Simulation summary

At the HSE06 level, a Be_B-Be_B pair in c-BN (charge -1, spin 1/2, about C2v symmetry, nucleus: N with 4 B at 1.55 to 1.57 Å, 2.47 Å from the atom with the most spin, mean of 4 alike) shows a net p spin on the atom (in its PAW sphere) of 0.024 electrons.
According to r2SCAN, a V_C-H_i pair in β-SiC (3C polytype, charge +3, nearly C3v symmetry, atom: the defect's H, with 2 Si as neighbours) (remark: the H fills the vacancy) has a bond angle Si-H-Si of 117 degrees.
At the RPBE on r2SCAN geometries level, Ge on C's site in Ti2AlC (P63/mmc) (remark: not checked against measurements) shows a solution energy (against bulk Ge and diamond) of 3.94 eV.
At the binary-encounter-Bethe (BEB) theory on G0W0 levels//ωB97X-D3(BJ) level, gaseous ZnCl(NEt2) (name: chloro(diethylamido)zinc) (remark: not checked against measurements) shows a total electron-impact ionization cross section at 10 eV of 0.306 Å², a total electron-impact ionization cross section at 12 eV of 0.797 Å², a total electron-impact ionization cross section at 15 eV of 2.83 Å², a total electron-impact ionization cross section at 20 eV of 7.09 Å², a total electron-impact ionization cross section at 30 eV of 13.4 Å² and a total electron-impact ionization cross section at 50 eV of 18.7 Å².